DFT results

Q: What does GGA-PBEsol give for MoNi5Al4 (P4/mmm)?
A: The density of electronic states g(E) within roughly 0.2 eV on either side of the Fermi level is 0.598 states/eV per atom.

Q: What does vdW-DF-C09 give for CaLaZn (I4mm, No. 107)?
A: The density of electronic states g(E) within roughly 0.2 eV on either side of the Fermi level is 0.777 states/eV per atom and the average Fermi velocity is 3.133 10⁵ m/s.